Formula; Symmetry; Functional; Result
Fr2TlF3; No. 63; r²SCAN + SOC; "spin splitting ΔEVB 0.00 meV; valence-band spin-splitting strength αv 0.00 eV Å; CB spin splitting 0.00 meV; spin-splitting coefficient αCB 0.00 eV Å"
Mn2V3Te8; No. 12; r²SCAN+rVV10; net magnetization 1.03 Bohr magnetons per atom